Calculated properties

DFT (r2SCAN) gives the (010) facet of monoclinic Ba3Zn2P4 [C2/m] (4.3 Å film) an electron affinity (EA) of 1.74 eV.
DFT (r2SCAN) gives the (100) facet of orthorhombic Rb3AuSn4 [Pmmn] (10.6 Å film) an electron affinity (EA) of 2.86 eV.
DFT (PBEsol) predicts that a 2D sheet of InBiS has an electron affinity (EA) of 3.60 eV.
DFT (PBEsol) gives the (010) surface of SrCuInS3 [P21/m] (7.8 Å film) an electron affinity (EA) of 3.41 eV.
DFT (PBEsol) predicts that the (11-20) facet of trigonal Ge3Si2C [P3m1] (9.3 Å film) has an electron affinity (EA) of 4.53 eV.
DFT (PBEsol) predicts that the (100) surface of Cd2HgTe3 [Pmn21] (9.2 Å film) has an electron affinity (EA) of 4.03 eV.
hybrid DFT (HSE06) gives the (010) surface of Cs2LiSb [Cmcm] (21.8 Å film) an electron affinity (EA) of 2.06 eV.
DFT (r2SCAN) predicts that the (100) surface of RbSr2BiO5 [Immm] (4.2 Å film) has an electron affinity (EA) of 2.59 eV.